compound  space group  method  11 component of the elastic stiffness tensor in Voigt notation [GPa]  12 component of the elastic stiffness tensor in Voigt notation [GPa]  13 component of the elastic stiffness tensor in Voigt notation [GPa]  33 component of the elastic stiffness tensor in Voigt notation [GPa]  44 component of the elastic stiffness tensor in Voigt notation [GPa]  66 component of the elastic stiffness tensor in Voigt notation [GPa]
Ni9AlGe2  P4/mmm  r²SCAN  311  159  161  309  126  129